Calculations on Bi$_{Ni}$ in lanthanum nickel aluminum sulfide (La$_3$NiAlS$_7$) in P6$_3$ (1 in 4) with DFT-HSE06 (remark: not the ground state; doubtful) yield a calculated widest gap in the density of states around E$_F$ of 1.559 eV.
With DFT-r2SCAN, we obtain for intermetallic TiAgCuAl$_9$ in P4mm a length of lattice vector a of 3.920 Å and a c of 12.19 Å.
With DFT (LDA), we obtain for Ag$_{Ti}$ (8-fold site) in titanium silicide (Ti$_5$Si$_3$) in P6$_3$/mcm (1 in 30) (remark: doubtful: it includes the strain energy of another functional's geometry) a substitution energy of 2.37 eV.
Calculations on a sheet of Ga2TeSe in P63mc (2 layers) with DFT (LDA) yield an electron effective mass m* of 0.14 m_e.